LAK on r2SCAN geometries gives an O atom (bonded to 1 In, 1 Ga and 2 Zn; to 1 In, 1 Ga and 1 Zn without the defect; 3.09 Å from the defect) at interstitial H (charge -1; as a hydroxyl; nearest metals Ga at 2.5 Å, In at 2.6 Å, Zn at 2.8 Å, In at 3.0 Å and In at 3.1 Å) in underdense amorphous InGaZnO4 of density 5.24 g/cm³ (remark: such values missed their lab check; a learned potential made the glass; metals trap two of the electrons, and in HSE06 such forms are almost never as stable as charge +1) a NQCC C_Q for ¹⁷O of 3.44 MHz.